TiMoS4 [P-6m2, hexagonal] | LDA | volume: 17.2 Å³ per atom